TaFe2Ni intermetallic (#123) by r2SCAN → 5d orbital population per Ta atom (occupied states) 4.1, occupied Ta 5d band center relative to the Fermi level -3.28 eV, 3d orbital population per Fe atom (occupied states) 6.8, occupied Fe 3d band center relative to the Fermi level -2.40 eV, 3d orbital population per Ni atom (occupied states) 8.8, occupied Ni 3d band center relative to the Fermi level -2.41 eV
Ca2Cu3Zn2 intermetallic (#12) by r2SCAN → 3d orbital population per Cu atom (occupied states) 9.8, occupied Cu 3d band center relative to the Fermi level -3.07 eV, 3d orbital population per Zn atom (occupied states) 10, occupied Zn 3d band center relative to the Fermi level -7.54 eV
VCo2Ni intermetallic (#123) by r2SCAN → 3d orbital population per V atom (occupied states) 3.9, occupied V 3d band center relative to the Fermi level -3.04 eV, 3d orbital population per Co atom (occupied states) 7.8, occupied Co 3d band center relative to the Fermi level -2.61 eV, 3d orbital population per Ni atom (occupied states) 8.8, occupied Ni 3d band center relative to the Fermi level -2.68 eV
palladium telluride (Pd3Te2) (#63) by r2SCAN → 4d orbital population per Pd atom (occupied states) 9.3, occupied Pd 4d band center relative to the Fermi level -3.00 eV, 5s orbital population per Te atom (occupied states) 1.8, occupied Te 5s band center relative to the Fermi level -12.14 eV, 5p orbital population per Te atom (occupied states) 4.1, occupied Te 5p band center relative to the Fermi level -4.24 eV
NbCo2Ni intermetallic (#166) by r2SCAN → 4d orbital population per Nb atom (occupied states) 4.4, occupied Nb 4d band center relative to the Fermi level -3.32 eV, 3d orbital population per Co atom (occupied states) 7.9, occupied Co 3d band center relative to the Fermi level -2.14 eV, 3d orbital population per Ni atom (occupied states) 8.8, occupied Ni 3d band center relative to the Fermi level -2.37 eV
C17H16BrNO (#4) by r2SCAN+rVV10 → 2p orbital population per N atom (occupied states) 3.6, band center ε_2p − E_VBM of occupied N states -5.48 eV, 4p orbital population per Br atom (occupied states) 5.1, band center ε_4p − E_VBM of occupied Br states -3.15 eV
magnesium ruthenium silicide (MgRuSi) (#129) by r2SCAN → 4d orbital population per Ru atom (occupied states) 7.8, occupied Ru 4d band center relative to the Fermi level -2.39 eV, 3p orbital population per Si atom (occupied states) 3.2, occupied Si 3p band center relative to the Fermi level -3.28 eV
Yb2CuGe4O12 (#2) by r2SCAN+U → 4s orbital population per Ge atom (occupied states) 0.5, band center ε_4s − E_VBM of occupied Ge states -7.48 eV, 4p orbital population per Ge atom (occupied states) 1.0, band center ε_4p − E_VBM of occupied Ge states -4.39 eV, 2p orbital population per O atom (occupied states) 5.0, band center ε_2p − E_VBM of occupied O states -2.64 eV
GdY2Mg3Ru2Pt (Amm2) by r2SCAN → 4d orbital population per Ru atom (occupied states) 7.8, occupied Ru 4d band center relative to the Fermi level -1.59 eV, 5d orbital population per Pt atom (occupied states) 9.4, occupied Pt 5d band center relative to the Fermi level -3.60 eV
Rb2ZnGeS4 (#70) by r2SCAN+rVV10 → 4p orbital population per Rb atom (occupied states) 6.0, band center ε_4p − E_VBM of occupied Rb states -9.99 eV, 3d orbital population per Zn atom (occupied states) 10, band center ε_3d − E_VBM of occupied Zn states -5.67 eV, 4s orbital population per Ge atom (occupied states) 1.2, band center ε_4s − E_VBM of occupied Ge states -9.56 eV
huntite-type YSc3(BO3)4 by r2SCAN → 2p orbital population per O atom (occupied states) 5.0, band center ε_2p − E_VBM of occupied O states -2.71 eV
cesium americium chloride (CsAmCl3) (#127) by r2SCAN+rVV10 → 3p orbital population per Cl atom (occupied states) 5.5, band center ε_3p − E_VBM of occupied Cl states -5.43 eV